DFT results

formula & symmetry & case & theory & Seebeck coefficient with 10²⁰ electrons per cm³ at 300 K, with scattering in proportion to the density of states [μV/K] & Seebeck coefficient with 10²⁰ holes per cm³ at 300 K, with scattering in proportion to the density of states [μV/K] \\
\hline
AlCu$_3$Hf$_5$Ir$_2$Sn$_4$ & P1, #1 & temperature: 300, doping: 20 & scattering in proportion to the density of states in r2SCAN with spin-orbit coupling & -84 & 163 \\